Crystal & Symmetry & System & Theory & Remark & Result & measured \\
\hline
NbCu2 & P6/mmm & - & r²SCAN-L & - & DOS within ~0.4 eV of E$_{F}$ 0.383 states/eV per atom & - \\
V4SiSnC2 & P-6m2 & - & RPA@r²SCAN & - & enthalpy of formation -0.5 eV/atom & - \\
Cs$_{2}$SnZn$_{2}$Te$_{4}$ & C2/m & - & PET-MAD-S 1.6 (machine-learned potential) & - & bulk modulus B$_{0}$ 21 GPa & - \\
Cd$_{2}$HgZnSe$_{3}$S & Pmm2 & (001)-plane biaxial strain: -2.4% & SCAN+rVV10 & doubtful: the cell isn't fully relaxed & atomic volume 25 Å³ per atom & - \\
Mg$_{5}$In & R32 & - & HISS & - & theoretical electronic band gap 0.0 eV & - \\
In$_{2}$Al$_{2}$N$_{3}$Sb & Pm & biaxially strained by +3% in the (100) plane, cell otherwise fixed & DFT (LDA) & - & DOS within ~0.2 eV of E$_{F}$ 0.153 states/eV per atom & - \\
IrAg$_{2}$In$_{3}$ & P2/m & - & DFT (r2SCAN) & - & theoretical density 10.92 g/cm^3; average nearest-neighbor distance 2.812 Å; cell parameter a 4.784 Å; b lattice parameter 3.094 Å; c lattice constant 7.744 Å; angle β between the conventional lattice vectors a and c 93.18 ° & - \\
TiCu2Al & F-43m & on the lattice of TiCu2Ga & DFT (r2SCAN) & without LO-TO splitting & maximum zone-center phonon frequency (no LO-TO splitting) 360 cm^-1 & - \\
AsSeCl & P3m1 & - & rVV10 & without LO-TO splitting & maximum zone-center phonon frequency (no LO-TO splitting) 261 cm^-1 & - \\
ScCa$_{2}$BiO$_{6}$ & R3 & +1.12% [0001]/[11-20] shear strain & M06-SX & - & theoretical electronic band gap 4.4 eV & - \\
LiInTe$_{2}$ & P-3m1 & - & QSGW & - & theoretical E$_{g}$ (direct) 1.836 eV & LiInTe2 (tetragonal, I-42d): band gap = 1.5 eV (direct) \\
CsNdO$_{2}$ & R-3m & - & SevenNet-l3i5 (machine-learned potential) & without LO-TO splitting & maximum zone-center phonon frequency (no LO-TO splitting) 416 cm^-1 & - \\